amorphous oxide of Ga and Zn in the atomic ratio 5:1, Ga atom (neighbours O at 1.87, 1.93, 1.98 and 2.10 Å; H at 1.54 Å; nearest metal Ga at 2.89 Å; 1.54 Å from the defect) at an O vacancy holding one H (charge -1; as H on metal; the missing O was bonded to 3 Ga; nearest metals Ga at 1.6 Å, Ga at 1.7 Å, Ga at 2.2 Å, Ga at 3.2 Å and Ga at 3.3 Å)
functional: LAK on r2SCAN geometries
remark: such values missed their lab check; a learned potential made the glass; metals trap two of the electrons
quadrupole coupling C_Q of ⁷¹Ga: -26.6 MHz
field-gradient asymmetry η: 0.30

amorphous oxide of In and Ga in the atomic ratio 1:5, Ga atom (bonded to 5 O at 1.88 to 2.01 Å), defect-free, melt-quenched sample 8
functional: LAK on r2SCAN geometries
remark: such values missed their lab check; a learned potential made the glass; the sign means little, as η is near 1
quadrupole coupling C_Q of ⁷¹Ga: 12.9 MHz